Simulation summary

At the HISS level, an As dangling bond (backed by one Al, one Ga and one In) with added Br near the interface of Al₂O₃ on As-terminated In₀.₅Ga₀.₅As(001) (bottom As-terminated (001) In₀.₅Ga₀.₅As/Al₂O₃ interface #2, site 0.8 Å into In₀.₅Ga₀.₅As) (remark: one site in one model; shallow levels aren't counted; a lower structure may be missing; the passivant doesn't stay bonded at the defect; the defect moves or rebonds away from this site) shows a lowest-energy charge state over the entire In₀.₅Ga₀.₅As bandgap of -1 e.